Computed values

## amorphous HfO2 with 6.7 F per nm², reaction Hf* + F* + Si(CH3)3(OCH3)(g) → Hf(OCH3)* + SiF(CH3)3(g) at a top Hf atom (originally bonded to 5 F and 1 O), 1.19 nm² cell
rev-vdW-DF2//r2SCAN+rVV10 results
remark: not checked against measurements; one patch of a glass that a learned potential made; the surface is metastable, as it has a lower form
reaction energy of the ligand's uptake: -0.49 eV

## fluorinated α-Al2O3(0001), with 15.3 F per nm², reaction Al(OCH3)2* + F* + Si(CH3)3(OCH3)(g) → Al(OCH3)3* + SiF(CH3)3(g) at a top Al atom (originally bonded to 3 O and 3 F), 1.37 nm² cell
ωB97M-V//r2SCAN+rVV10 results
remark: not checked against measurements; a state may be metastable
reaction energy of the ligand's uptake: -0.13 eV

## α-AlF3(01-12) with one added AlF3 unit, reaction Al(acac)2* + F* + Hacac(g) → Al(acac)3* + HF(g) at the added Al atom (originally bonded to 5 F), 1.92 nm² cell
r2SCAN+rVV10 results
remark: not checked against measurements; a state may be metastable; crowded by its periodic images
reaction energy of the ligand's uptake: -0.19 eV